{"formula": "ordered Sr0.5Ca0.5O", "sg": "#141", "case": "La incorporated on the Sr sublattice (LaSr)", "xc": "r2SCAN with HSE06 band edges", "remark": "further charges may be stable", "(+/0) charge transition level above the VBM [eV]": 5.00, "(+/0) charge transition level below the CBM [eV]": 0.02}
{"formula": "Cd2HgS2Se", "sg": "#36", "case": "Tb incorporated on the Hg sublattice (TbHg)", "xc": "r2SCAN+rVV10 with HSE06 band edges", "remark": "4f levels left out", "(+/0) charge transition level above the VBM [eV]": 1.38, "(+/0) charge transition level below the CBM [eV]": 0.01}
{"formula": "NiAs-type MgTe", "sg": "P63/mmc", "case": "Cu on Mg's site", "xc": "r2SCAN+rVV10 with HSE06 band edges", "remark": "further charges may be stable", "(0/-) charge transition level above the VBM [eV]": 0.69, "(0/-) charge transition level below the CBM [eV]": 0.82}
{"formula": "AgLa3S7Si", "sg": "#173", "case": "F incorporated on the S sublattice (FS), 6c site (0.12, 0.59, 0.77)", "xc": "DFT-HSE06", "(+/-) charge transition level above the VBM [eV]": 2.46, "(+/-) charge transition level below the CBM [eV]": 0.33}
{"formula": "Cd(CH4N2S)2(SCN)2·2H2O", "sg": "#2", "case": "H vacancy (VH), lattice site 2i, frac. coords [0.07, 0.38, 0.34]", "xc": "DFT-HSE06", "remark": "further charges may be stable", "(+/0) charge transition level above the VBM [eV]": 0.69, "(+/0) charge transition level below the CBM [eV]": 4.05, "(0/-) charge transition level above the VBM [eV]": 1.41, "(0/-) charge transition level below the CBM [eV]": 3.32}
{"formula": "C2H4CdN8O2", "sg": "#2", "case": "N vacancy (VN), lattice site 2i, frac. coords [0.24, 0.89, 1.0]", "xc": "DFT-HSE06", "(+/0) charge transition level above the VBM [eV]": 0.90, "(+/0) charge transition level below the CBM [eV]": 3.95, "(0/-) charge transition level above the VBM [eV]": 3.14, "(0/-) charge transition level below the CBM [eV]": 1.70}
{"formula": "InMg2N4P", "sg": "#31", "case": "In antisite on the N site (InN), Wyck. 4b, frac. coords. 0.21 0.82 0.1", "xc": "DD-RSH-CAM", "remark": "further charges may be stable", "(+/0) charge transition level above the VBM [eV]": 2.89, "(+/0) charge transition level below the CBM [eV]": 1.01, "(0/-) charge transition level above the VBM [eV]": 3.61, "(0/-) charge transition level below the CBM [eV]": 0.30}
{"formula": "Ca2GeN4Si", "sg": "#82", "case": "vanadium incorporated on the Ge sublattice", "xc": "r2SCAN with HSE06 band edges", "(+/0) charge transition level above the VBM [eV]": 2.84, "(+/0) charge transition level below the CBM [eV]": 2.17, "(0/-) charge transition level above the VBM [eV]": 3.40, "(0/-) charge transition level below the CBM [eV]": 1.61, "(-/2-) charge transition level above the VBM [eV]": 4.52, "(-/2-) charge transition level below the CBM [eV]": 0.48}
{"formula": "AgCaLaTe3", "sg": "#11", "case": "Sr incorporated on the Ag sublattice (SrAg)", "xc": "r2SCAN+rVV10 with HSE06 band edges", "(+/0) charge transition level above the VBM [eV]": 1.23, "(+/0) charge transition level below the CBM [eV]": 0.02}
{"formula": "TbTaO4", "sg": "C2/c", "case": "interstitial Ta", "xc": "DD-RSH-CAM", "remark": "further charges may be stable; 4f levels left out", "(+/0) charge transition level above the VBM [eV]": 5.25, "(+/0) charge transition level below the CBM [eV]": 1.72, "(0/-) charge transition level above the VBM [eV]": 5.52, "(0/-) charge transition level below the CBM [eV]": 1.46}
{"formula": "Mg2In2Se5", "sg": "P-3m1", "case": "interstitial In", "xc": "DFT-HSE06", "(3+/+) charge transition level above the VBM [eV]": 1.02, "(3+/+) charge transition level below the CBM [eV]": 0.43, "(+/0) charge transition level above the VBM [eV]": 1.43, "(+/0) charge transition level below the CBM [eV]": 0.01}
{"formula": "β-GaNaO2", "case": "Na self-interstitial (Na_i)", "xc": "DD-RSH-CAM", "(+/0) charge transition level above the VBM [eV]": 6.82, "(+/0) charge transition level below the CBM [eV]": 0.13}
{"formula": "breyite (CaO3Si)", "case": "O self-interstitial (O_i)", "xc": "r2SCAN with HSE06 band edges", "(-/2-) charge transition level above the VBM [eV]": 3.08, "(-/2-) charge transition level below the CBM [eV]": 3.51}
{"formula": "ordered Sr0.8Ca0.2O", "sg": "#87", "case": "Li incorporated on the Ca sublattice (LiCa)", "xc": "DD-RSH-CAM", "remark": "further charges may be stable", "(+/0) charge transition level above the VBM [eV]": 1.38, "(+/0) charge transition level below the CBM [eV]": 5.14, "(0/-) charge transition level above the VBM [eV]": 1.88, "(0/-) charge transition level below the CBM [eV]": 4.64}
{"formula": "F2NP", "sg": "#36", "case": "N antisite on the F site (NF)", "xc": "DFT-HSE06", "(+/0) charge transition level above the VBM [eV]": 2.03, "(+/0) charge transition level below the CBM [eV]": 5.63, "(0/-) charge transition level above the VBM [eV]": 3.74, "(0/-) charge transition level below the CBM [eV]": 3.92, "(-/2-) charge transition level above the VBM [eV]": 4.52, "(-/2-) charge transition level below the CBM [eV]": 3.14}
{"formula": "Al2GaSb3", "sg": "#9", "case": "Al self-interstitial (Al_i)", "xc": "DFT-HSE06", "remark": "further charges may be stable", "(+/0) charge transition level above the VBM [eV]": 1.57, "(+/0) charge transition level below the CBM [eV]": 0.02}
{"formula": "Na3Se4Si", "sg": "#14", "case": "As incorporated on the Se sublattice (AsSe), 4e site (0.48, 0.15, 0.22)", "xc": "DFT-HSE06", "(+/0) charge transition level above the VBM [eV]": 0.61, "(+/0) charge transition level below the CBM [eV]": 2.12, "(0/-) charge transition level above the VBM [eV]": 1.57, "(0/-) charge transition level below the CBM [eV]": 1.17}
{"formula": "Au3Sb4Y3", "sg": "#220", "case": "Au self-interstitial (Au_i)", "xc": "r2SCAN with HSE06 band edges", "(+/0) charge transition level above the VBM [eV]": 0.96, "(+/0) charge transition level below the CBM [eV]": 0.01}
{"formula": "Cu3In2GaSe6", "sg": "C2", "case": "Mg on Ga's site", "xc": "DFT-HSE06", "(0/-) charge transition level above the VBM [eV]": 0.04, "(0/-) charge transition level below the CBM [eV]": 0.91}
{"formula": "cubic Sc2O3", "sg": "Ia-3", "case": "Mg on Sc's site next to a vacancy of Sc", "xc": "PBE0", "remark": "Mg_Sc–v_Sc(-4) may not be converged", "(-/4-) charge transition level above the VBM [eV]": 2.54}
{"formula": "LiSe2Tb", "sg": "#166", "case": "H interstitial (H_i)", "xc": "r2SCAN with HSE06 band edges", "remark": "4f levels left out", "(+/-) charge transition level above the VBM [eV]": 1.38, "(+/-) charge transition level below the CBM [eV]": 0.92}
{"formula": "BeSe4Zn3", "sg": "#215", "case": "Be vacancy (VBe)", "xc": "r2SCAN with HSE06 band edges", "(-/2-) charge transition level above the VBM [eV]": 1.03, "(-/2-) charge transition level below the CBM [eV]": 1.96}
{"formula": "beta-Mg2O7P2", "case": "C incorporated on the O sublattice (CO), 2c site (0, 0, 0.5)", "xc": "DD-RSH-CAM", "(2+/+) charge transition level above the VBM [eV]": 2.82, "(2+/+) charge transition level below the CBM [eV]": 7.29, "(-/2-) charge transition level above the VBM [eV]": 6.22, "(-/2-) charge transition level below the CBM [eV]": 3.89}
{"formula": "ordered Zr0.75Ti0.25O2", "sg": "#121", "case": "Al incorporated on the Ti sublattice (AlTi)", "xc": "r2SCAN with HSE06 band edges", "(+/-) charge transition level above the VBM [eV]": 0.95, "(+/-) charge transition level below the CBM [eV]": 4.18}
{"formula": "BaSr2MgSi2O8", "sg": "P-3m1", "case": "K on Ba's site", "xc": "DFT-HSE06", "remark": "further charges may be stable", "(0/-) charge transition level above the VBM [eV]": 0.67, "(0/-) charge transition level below the CBM [eV]": 5.99}
{"formula": "O4SrW", "sg": "#125", "case": "Nb incorporated on the W sublattice (NbW)", "xc": "DD-RSH-CAM", "(+/-) charge transition level above the VBM [eV]": 3.01, "(+/-) charge transition level below the CBM [eV]": 4.12}
{"formula": "wurtzite OZn", "case": "H–vacancy defect pair (H_i–V_Zn)", "xc": "DFT-HSE06", "(+/0) charge transition level above the VBM [eV]": 0.23, "(+/0) charge transition level below the CBM [eV]": 2.30, "(0/-) charge transition level above the VBM [eV]": 0.65, "(0/-) charge transition level below the CBM [eV]": 1.88}
{"formula": "fergusonite YNbO4", "sg": "C2/c", "case": "Fe on Nb's site", "xc": "DFT-HSE06", "(2-/3-) charge transition level above the VBM [eV]": 4.52, "(2-/3-) charge transition level below the CBM [eV]": 0.72}
{"formula": "BeTe4Zn3", "sg": "#215", "case": "Zn antisite on the Te site (ZnTe)", "xc": "DD-RSH-CAM", "(-/2-) charge transition level above the VBM [eV]": 2.29, "(-/2-) charge transition level below the CBM [eV]": 0.86}
{"formula": "CdZnSe2", "sg": "R3m", "case": "Se on Zn's site", "xc": "DD-RSH-CAM", "(2+/+) charge transition level above the VBM [eV]": 0.18, "(2+/+) charge transition level below the CBM [eV]": 2.08, "(+/0) charge transition level above the VBM [eV]": 0.58, "(+/0) charge transition level below the CBM [eV]": 1.68, "(0/-) charge transition level above the VBM [eV]": 1.84, "(0/-) charge transition level below the CBM [eV]": 0.42}
{"formula": "Fr2O12W3Zr", "sg": "#5", "case": "H interstitial (H_i)", "xc": "DFT-HSE06", "remark": "further charges may be stable", "(+/0) charge transition level above the VBM [eV]": 3.57, "(+/0) charge transition level below the CBM [eV]": 0.82}
{"formula": "O8Te3Zn2", "sg": "#15", "case": "O vacancy (VO), frac. coords [0.08, 0.09, 0.35], Wyckoff symbol 8f", "xc": "DFT-HSE06", "remark": "further charges may be stable", "(2+/0) charge transition level above the VBM [eV]": 2.32, "(2+/0) charge transition level below the CBM [eV]": 2.43}